When SiH2Cl2 adsorbed on the clean Re(0001) surface (molecular adsorption, coverage 0.95 nm⁻²) is calculated with vdW-DF2 (remark: partly dissociated, with a bond stretched by over 18%; at best metastable, as a reacted form is lower in r2SCAN+rVV10), the shortest bond from adsorbate Si to surface Re is 2.51 Å. When initially clean Rh(100) after adsorption of 27.9 F atoms per nm² (simulation cell with a 1.15 nm² cross-section parallel to the surface) is calculated with r2SCAN+rVV10 (remark: a rebuilt layer, which a real surface needn't reach; from a provisional projection; its electronic state is in doubt; r2SCAN+rVV10's magnetism here may be an artefact), the mean ICOHP of the intact back bonds to Rh before the modification (lifted surface Rh bonded to 6 F of the added atoms) is -1.44 eV and the mean ICOHP of the intact back bonds to Rh after the modification (lifted surface Rh bonded to 6 F of the added atoms) is -0.09 eV. We ran r2SCAN+rVV10 with PBEsol's Born charges and ε∞ on a (100) superlattice of anatase TiO2 and ZrO2 (3 and 1 cation planes in turn, stress-free, space group P21/m, the ideal anatase cell's axes, single domain at 0 K and fixed strain) (remark: this method missed its lab check) and found that its permittivity between fields of ±1 MV/cm (normal to the layers) is 89.1, its polarization induced by 1 MV/cm (normal to the layers) is 7.80 μC/cm² and its energy density stored at 1 MV/cm (normal to the layers) is 3.95 J/cm³. When H-passivated Ge(110) (one H per top Ge atom) in which 8.8 H/nm² have been swapped for Cl (simulation cell with a 1.36 nm² cross-section parallel to the surface) is calculated with r2SCAN+rVV10, the mean Bader charge before the modification (surface Ge bonded to 1 Cl of the added atoms) is 0.31 e, the mean Bader charge after the modification (surface Ge bonded to 1 Cl of the added atoms) is 0.51 e, the mean length of the intact back bonds to Ge before the modification (surface Ge bonded to 1 Cl of the added atoms) is 2.433 Å and the mean length of the intact back bonds to Ge after the modification (surface Ge bonded to 1 Cl of the added atoms) is 2.415 Å. We ran optB88-vdW on rev-vdW-DF2 geometries on an ordered monolayer of the alcohol C4H10O (R-OH → RO* + ½ H2, R = butyl) on adsorbate-free Cu(100) surface (remark: this kind of calculation missed its lab check) and found that its packing density with the lowest energy per molecule (out of 3.94, 4.51 and 5.26) is 5.26 molecules/nm². When an O atom (bonded to 2 In and 2 Zn; 2.94 Å from the defect) at an O vacancy (charge 0; the missing O was bonded to 2 In and 2 Zn; nearest metals In at 1.5 Å, Zn at 2.0 Å, In at 2.5 Å, Zn at 2.5 Å and Zn at 3.3 Å) in amorphous In-Zn oxide (In:Zn = 1:5) is calculated with LAK on r2SCAN geometries (remark: such values missed their lab check; a learned potential made the glass; includes a lasting rearrangement of the glass; the sign means little, as η is near 1), the quadrupole coupling C_Q of ¹⁷O is -1.58 MHz. We ran dielectric-dependent r2SCAN hybrid on r2SCAN geometries on S_Sb substitutional defect at a 90° Shockley partial with Ga core in cubic gallium(III) antimonide in #216 (Burgers vector 1/6⟨112⟩, line along ⟨110⟩, glide plane (111), core structure: glide set, with the double-period reconstruction, one defect per 17.3 Å of line) (remark: the same calculation in r2SCAN missed its lab check in Si; includes the potential of a charged line, which depends on the cell; an electronic state is unsure) and found that its binding energy to the dislocation (positive if they attract, charge +1) is 0.68 eV. We ran PW6B95-D3(BJ)//ωB97X-D3(BJ) on the reactant complex (RC) for the insertion reaction TiF4 + SiHCl → Ti(SiHClF)F3 in the gas phase (S = 0) (remark: not checked against measurements) and found that its enthalpy at 298 K relative to the separated reactants is -51.4 kJ/mol. When an O atom (bonded to 1 In and 2 Ga; 2.92 Å from the defect) at an O vacancy (charge +2; the missing O was bonded to 2 In and 2 Ga; nearest metals Ga at 2.3 Å, In at 2.4 Å, Ga at 2.4 Å, In at 2.4 Å and Ga at 3.3 Å) in amorphous In-Ga oxide (In:Ga = 1:2) is calculated with DFT (r2SCAN) (remark: such values missed their lab check; a learned potential made the glass), the quadrupole coupling C_Q of ¹⁷O is 5.36 MHz and the field-gradient asymmetry η is 0.44. We ran r2SCAN+rVV10 on Ca- and W-codoped o-ZrO2 (Pca2₁), Ca at 6.25% and W at 6.25% of the cation sublattice (stress-free, one SQS (Zr28Ca2W2O64), homogeneous switching, polar layers become spacers and spacers become polar) and found that its mean travel of the anions relative to the cations is 0.568 Å and its effective charge of an anion over its travel is -1.98 e. When an excess nitrogen atom in a-Ir45Ta55 (one supercell, lowest-energy site, neighbors Ta 2.16, Ta 2.16, Ta 2.18, Ta 2.20, Ta 2.21, Ta 2.22 Å, no zero-point energy) is calculated with PBEsol on rescaled r2SCAN geometries (remark: not checked against measurements; a learned potential made the glass), the solution energy at the most stable site (per atom, from N2 gas) is -3.20 eV. When an O vacancy holding one H in amorphous In-Ti oxide (In:Ti = 5:1) (mean over sites) is calculated with hybrid DFT (HSE06) (remark: a learned potential made the glass; not checked against measurements; in r2SCAN it would probably ionise first at some sites), the lowest single-hop barrier (charge +1, from H on metal to a hydroxyl) is 1.13 eV and the lowest single-hop barrier (charge +1, H moves among the metals) is 1.37 eV. When Si on Hf's site near the interface of amorphous HfO2 on amorphous InGaZn4O7 (1.2 Å into the amorphous HfO2 from interface 1, at a site bonded to 5 O) is calculated with HISS (remark: one site in one model; shallow levels aren't counted; includes a wider rearrangement of the stack), the stable charge across the gap of amorphous InGaZn4O7 is 0.00 e. When an unsupported 0.64-nm-thick nanosheet with (010) faces, made of orthorhombic Cu3Al in #59 (5-layer slab with symmetric mixed Al/Cu termination, a shorter than b) is calculated with DFT (r2SCAN), the density of states at the Fermi level is 0.443 states/(eV atom). We ran LAK on r2SCAN geometries on an H atom (of a hydroxyl; nearest O at 0.967 and 2.25 Å; its O has Ga at 1.89 Å (which has 4 O), Ga at 2.10 Å (6 O)) at interstitial H (charge -1; as a hydroxyl; nearest metals Ga at 2.4 Å, Ga at 2.5 Å, Ga at 2.8 Å, Ga at 3.0 Å and Ga at 3.2 Å) in amorphous gallium zinc oxide with an atomic Ga:Zn ratio of 5:1 (remark: such values missed their lab check, which had only other elements; a learned potential made the glass; metals trap two of the electrons; includes a lasting rearrangement of the glass) and found that its quadrupole coupling C_Q of ²H is 0.295 MHz and its field-gradient asymmetry η is 0.08. When a C dopant on a Si site (C(Si)) in β-trisilicon tetranitride in #176 (overall spin moment 0 μB when the defect charge is -2, 1 μB when it is -3) is calculated with hybrid DFT (HSE06) (remark: one charge is never the lowest (negative U); one vibration describes it poorly; from an extrapolated curve; such barriers missed their lab check, and real ones can be far lower), the Marcus capture barrier (electron capture at charge -2) is 0.40 eV.